Within r2SCAN+rVV10, ZrO2:Be (Pca2₁, 3.12% cation-site substitution, 1.56% of O sites vacant for charge balance) ((001) film, +2% biaxial strain, one Zr31BeO63 SQS) is found to have a volume per cation site of 34.92 Å³, a mean polar displacement of the anions from their fluorite sites of 0.235 Å and a mean in-plane stress (positive if tensile) of 7.4 GPa.
ZrO2:Mg (Pca2₁, 3.12% cation-site substitution, 1.56% of O sites vacant for charge balance) (film constrained in plane to the (111) net of the polar phase, biaxially strained by -1%, own lowest-energy orientation, alloy modeled by one Zr31MgO63 SQS) was studied in r2SCAN+rVV10, where its volume per cation site equals 33.55 Å³ and its mean in-plane stress (positive if tensile) equals -3.4 GPa.
Within r2SCAN+rVV10, Pca2₁ ZrO2 with 6.25% Ce on the cation sites ((001) thin film, in-plane biaxial strain +1%, one Zr30Ce2O64 quasirandom supercell, homogeneous ferroelectric switching along the Pbcm path in which O²⁻ penetrates the cation planes) is found to have a volume per cation site (at the transition state) of 33.80 Å³ and a calculated band gap (at the transition state) of 2.25 eV.
defective monoclinic Hf0.5Zr0.5O2 (P21/c) containing non-charge-compensated O vacancies, 3.12% of O sites (film constrained in plane to the (001) net of the polar phase, biaxially strained by +2%, own lowest-energy orientation, alloy modeled by one Hf16Zr16O62 SQS) was studied in r2SCAN+rVV10, where its volume per cation site equals 34.79 Å³ and its mean in-plane stress (positive if tensile) equals 0.3 GPa.
Within r2SCAN+rVV10, Zn and Zr co-doped wurtzite GaN (16.7% and 16.7% of cation sites, respectively) (no applied stress, one quasirandom Ga32Zn8Zr8N48 supercell, single-domain homogeneous reversal by way of the h-BN-type structure) is found to have a volume per cation site (at the transition state) of 23.47 Å³, a c/a ratio (at the transition state) of 1.386 and a calculated band gap (at the transition state) of 1.43 eV.
O-deficient antipolar orthorhombic (Pbca) HfO2 with 1.56% of the O sites vacant, uncompensated (in-plane lattice fixed to that of the (111)-oriented polar phase under 0% biaxial strain, own lowest-energy orientation, Hf32O63 supercell) was studied in r2SCAN+rVV10, where its volume per cation site equals 32.89 Å³ and its mean in-plane stress (positive if tensile) equals 0.9 GPa.
wurtzite GaN with Zn on 8.33% of the cation sites and Hf on 8.33% of the cation sites (stress-free, one quasi-random Ga40Zn4Hf4N48 cell, uniform polarization reversal through the layered hexagonal structure) was studied in r2SCAN+rVV10, where its volume per cation site (at the transition state) equals 22.78 Å³, its c/a ratio (at the transition state) equals 1.409 and its calculated band gap (at the transition state) equals 1.71 eV.
Within r2SCAN+rVV10, polar orthorhombic (Pca21) Hf0.5Zr0.5O2 with Ba on 3.12% of the cation sites and compensating vacancies on 1.56% of the O sites (stress-free, one quasi-random Zr16Hf15BaO63 cell, uniform polarization reversal through the tetragonal structure) is found to have a volume per cation site (at the transition state) of 34.03 Å³ and a calculated band gap (at the transition state) of 4.25 eV.
wurtzite GaN doped with Hf (18.8% of cation sites), charge-compensated by cation vacancies (6.25% of cation sites) (unstressed, one Ga36Hf9N48 SQS, +P to −P along the lowest unconstrained path located, 48 f.u. switched) was studied in r2SCAN+rVV10, where its volume per cation site (at the transition state) equals 24.33 Å³, its c/a ratio (at the transition state) equals 1.612 and its calculated band gap (at the transition state) equals 1.37 eV.
wurtzite GaN alloyed with Lu at 16.7% of the cation sites ((0001) film with ε_xx = ε_yy = -3% in the film plane, one Ga40Lu8N48 SQS supercell, all dipoles reversed together via the layered hexagonal structure) was studied in r2SCAN+rVV10, where its volume per cation site (at the transition state) equals 25.23 Å³, its c/a ratio (at the transition state) equals 1.834 and its calculated band gap (at the transition state) equals 1.66 eV.
layered hexagonal (held flat) ZnO with uncompensated vacancies on 2.08% of the O sites (σ = 0, Zn48O47 supercell) was studied in r2SCAN+rVV10, where its volume per cation site equals 22.29 Å³ and its c/a ratio equals 1.310.
Within r2SCAN+rVV10, rock salt AlN with B on 8.33% of the cation sites (stress-free, one quasi-random Al44B4N48 cell) is found to have a volume per cation site of 16.51 Å³.
Within r2SCAN+rVV10, monoclinic (P21/c) ZrO2 with Sr on 3.12% of the cation sites and compensating vacancies on 1.56% of the O sites (clamped to the polar phase's (001) plane at +2% biaxial strain, in its own lowest orientation, one quasi-random Zr31SrO63 cell) is found to have a volume per cation site of 35.48 Å³ and a mean in-plane stress (positive if tensile) of -0.2 GPa.
Within r2SCAN+rVV10, polar orthorhombic (Pca21) HfO2 with Si on 6.25% of the cation sites ((111) film at 0% biaxial strain, one quasi-random Hf30Si2O64 cell, uniform polarization reversal with the polar and spacer layers swapping roles) (remark: another path to the same state is lower) is found to have a volume per cation site (at the transition state) of 34.24 Å³ and a calculated band gap (at the transition state) of 5.36 eV.
antipolar Pbca-Hf0.5Zr0.5O2 with 6.25% of the host cations replaced by aluminum and 1.56% of the oxygen sites left vacant to compensate (film constrained in plane to the (001) net of the polar phase, biaxially strained by -2%, own lowest-energy orientation, alloy modeled by one Hf15Zr15Al2O63 SQS) was studied in r2SCAN+rVV10, where its volume per cation site equals 32.96 Å³ and its mean in-plane stress (positive if tensile) equals 0.2 GPa.
polar Pca2₁ Hf0.5Zr0.5O2 with cation-site fractions of 12.5% Ga and 12.5% Nb (unstressed, one Hf12Zr12Ga4Nb4O64 SQS, +P to −P along the lowest unconstrained path located, 32 f.u. switched) was studied in r2SCAN+rVV10 (remark: the saddle is unconfirmed), where its volume per cation site (at the transition state) equals 33.32 Å³ and its calculated band gap (at the transition state) equals 3.68 eV.
tetragonal HfO2 (P42/nmc) doped with nitrogen on 3.12% of the anion sites, charge-balanced by oxygen vacancies on 1.56% of the O sites (in-plane lattice fixed to that of the (111)-oriented polar phase under +2% biaxial strain, own lowest-energy orientation, Hf32O61N2 supercell) was studied in r2SCAN+rVV10 (remark: the tetragonal cell is distorted, and is tetragonal only on average), where its volume per cation site equals 33.44 Å³ and its mean in-plane stress (positive if tensile) equals 2.5 GPa.
Within r2SCAN+rVV10, planar-constrained hexagonal h-Al0.67Sc0.33N with 16.7% of the cations replaced by B (pinned to the wurtzite polymorph's (0001) surface mesh, biaxial in-plane strain of -1%, cation disorder from a single Al24Sc16B8N48 SQS) is found to have a volume per cation site of 21.06 Å³, a c/a ratio of 1.504 and a mean in-plane stress (positive if tensile) of -14.0 GPa.
Within r2SCAN+rVV10, La-substituted Al0.67Sc0.33N in the rocksalt structure (La cation-site fraction 8.33%) (relaxed lattice parameters and positions (zero stress), one Al28Sc16La4N48 SQS, no configurational averaging) is found to have a volume per cation site of 21.14 Å³.
zinc blende AlN co-doped with 8.33% Mg and 8.33% Ti on the cation sites (relaxed lattice parameters and positions (zero stress), one Al40Mg4Ti4N48 SQS, no configurational averaging) was studied in r2SCAN+rVV10, where its volume per cation site equals 21.44 Å³.
Within r2SCAN+rVV10, Hf0.5Zr0.5O2:Gd (Pca2₁, 12.5% cation-site substitution, 3.12% of O sites vacant for charge balance) ((111) film, 0% biaxial strain, one Hf14Zr14Gd4O62 SQS) is found to have a volume per cation site of 34.48 Å³, a mean polar displacement of the anions from their fluorite sites of 0.237 Å and a mean in-plane stress (positive if tensile) of 0.6 GPa.
antipolar orthorhombic (Pbca) ZrO2 with Sc on 6.25% of the cation sites and compensating vacancies on 1.56% of the O sites (clamped to the polar phase's (111) plane at -1% biaxial strain, in its own lowest orientation, one quasi-random Zr30Sc2O63 cell) was studied in r2SCAN+rVV10, where its volume per cation site equals 33.36 Å³ and its mean in-plane stress (positive if tensile) equals -3.2 GPa.
Within r2SCAN+rVV10, Zn and Ti co-doped wurtzite AlN (25% and 25% of cation sites, respectively) (unstressed, one Al24Zn12Ti12N48 SQS, +P to −P along the lowest unconstrained path located, 48 f.u. switched) is found to have a volume per cation site (at the transition state) of 22.64 Å³, a c/a ratio (at the transition state) of 1.583 and a calculated band gap (at the transition state) of 1.41 eV.